Simulation summary

Cu$_{2}$N$_{2}$C$_{2}$SO (Pm)
functional: rVV10
mean distance from the Cu site to its 2 nearest neighbours: 1.877 Å

Cu2Au2SnPbO4 (C2)
functional: DFT (PBEsol)
mean distance from the Cu site to its 2 nearest neighbours: 1.849 Å

CuBO$_{2}$ (C2/m)
functional: DFT (PBEsol)
mean distance from the Cu site to its 2 nearest neighbours: 1.877 Å